DFT results

MnIrO4 (P2/m), -2% biaxial strain in the (100) plane
functional: DFT (r2SCAN)
remark: doubtful
D(E) averaged from about 0.2 eV below to about 0.2 eV above EF: 0.371 states/eV per atom
spin polarization near EF: 81.92 %
maximum atom-resolved spin moment: 2.757 Bohr magnetons

ordered Ti1.5Zr0.5BiP (P3m1)
functional: DFT (PBEsol)
remark: without LO-TO splitting
ω_max(Γ): 411 cm^-1